{"compound": "orthorhombic Ba2 Cu1 Fe1 O5", "space_group": "Pmmm, No. 47", "system": "pair: Cu Fe", "method": "a learned potential", "minimum ΔE_swap for one atom pair (MLIP energies and geometries, no DFT relaxation) [eV]": 1.02, "machine-learned potential energy difference, lowest competing ordering minus the given structure, in cells relaxed by that potential and not by DFT (smallest cells, or any size if clearly below that structure) [meV per atom]": 51}